Calculated properties

Compound, Case, Method, Result
InN model cluster InF2(H2O)-NHIn(OH)2(H2O) at the first transition state of its indium–nitrogen bond cleavage by HF in aqueous medium, "3 further explicit waters, etchant at 1 mol/L, a path on which the metal first binds the new group; at this point: In-F forms", B3LYP-D4/C-PCM, In–N(leaving group) distance 2.172 Å; imaginary frequency (absolute value) 96 cm-1; incipient In–F bond length 2.533 Å; entering group–reaction centre–leaving group angle 79 degrees
"TS2 of the aqueous In(OH)F(H2O)-NHIn(OH)2(H2O) + HF + H3O⁺ reaction (In–N cleavage, cluster model of InN)", "3 further explicit waters, etchant at 1 mol/L, its parts already together, a path on which the metal first binds the new group; at this point: In-O forms, In-N breaks and H transfer", B3LYP-D4/C-PCM, In–N(leaving group) distance 2.823 Å; imaginary frequency (absolute value) 173 cm-1; incipient In–O bond length 2.322 Å; entering group–reaction centre–leaving group angle 63 degrees